Simulation summary

r²SCAN+rVV10 predicts that a loss peak (mostly the bend of OH bonded to Si; the higher in wavenumber of 2 such) in the infrared difference spectrum (after less before, reacting groups only, field normal to the surface, 20 cm-1 line width) of the step O-H* + O-Hf(C5H5)(NMe2)2* → (O)2Hf(C5H5)(NMe2)* + HNMe2 (earlier: HfCp(NMe2)3 binds at O-H and loses NMe2 as HNMe2) on a-SiO2 terminated by OH at an areal density of 4.1 nm⁻² (1.5 nm² supercell) (remark: not checked against measurements; one small patch, and a learned potential made the glass; the product may have lower forms) has an I_IR lost per cell (one line of equal height) of 9.4 km/mol.
r²SCAN+rVV10 gives a loss peak (mostly the Si-H stretch of SiH bonded to three Si) in the infrared difference spectrum (after less before, reacting groups only, field normal to the surface, 20 cm-1 line width) of the step Si-H* + SiMe3Cl → Si-SiMe3* + HCl on Si(100)-(2×1), with one H on each dimer atom (1.2 nm² cell) (remark: not checked against measurements; this method's intensities are noisy on Si and Ge, and weak ones by twofold or more; the product may have lower forms) an I_IR lost per cell (one line of equal height) of 36 km/mol.